Simulation summary

Compound	Space group	Case	Method	Result
rock-salt yttrium monoselenide (001) surface	-	8.5 Å film	r2SCAN meta-GGA	mean nearest-neighbour distance 2.787 angstrom; extent of the slab's atomic coordinates along the surface normal 6.201 angstrom; minimum interatomic distance 2.674 angstrom
Bi4As2S3	P-3m1	Te substituting for S (3-fold site), 1 in 12	HSE06+D3(BJ)	energy of substitution 0.34 eV
YLuO3	R3c	-	DFT (PBEsol)	shear modulus (VRH average) 68.79 GPa; Young's modulus (Voigt–Reuss–Hill average) 179.5 GPa; elastic stiffness coefficient c11 280.1 GPa; elastic stiffness coefficient c12 139.8 GPa; elastic stiffness coefficient c13 98.86 GPa
tetragonal diplatinum silicide	-	Pb(Pt) defect, 1 in 16	vdW-DF-C09	density of states within about 0.4 eV of the Fermi energy 0.367 states/eV per atom
M-type GdTaO4	C2/c	Se substituting for Ta, 1 in 4	DFT (PBEsol)	calculated maximum bandgap in the neighbourhood of the Fermi energy 1.908 eV; calculated energy separation between the highest filled and lowest empty states 0.379 eV
RhPd4Ni4	I4/mmm	-	r2SCAN meta-GGA	K_0 196 GPa
B2NP	R3m	-	mBEEF	calculated maximum bandgap in the neighbourhood of the Fermi energy 0.659 eV; calculated energy separation between the highest filled and lowest empty states 0.659 eV
Ti6GaN	-	thin (11-20)-oriented layer, about 12 Å thick (on the ordered crystal's own axes)	DFT-LDA	WF 3.89 eV
RbZnI3 (001) surface	C2/m	5.8 Å film	EV93	valence band maximum below the vacuum level 5.80 eV
MgCd4ZnTe6	P3m1	Tl(Cd) defect (site 3 of 4), 1 in 12	r2SCAN meta-GGA	lattice parameter along the a axis 4.580 angstrom; cell parameter along the c axis 22.69 angstrom; average bond length at the dopant site (4 nearest neighbors) 3.028 angstrom; relative change in mean atomic volume 1.337 %
Fe3CoPt4	P4/mmm	(110) surface, 9.5 Å film	r2SCAN meta-GGA	surface formation energy 2.28 J/m2
Ca3ZnO4	Pmn21	neutral Zn(Ca) defect (site 1 of 2), 32-atom cell	r2SCAN-L	calculated maximum bandgap in the neighbourhood of the Fermi energy 2.307 eV; calculated energy separation between the highest filled and lowest empty states 2.307 eV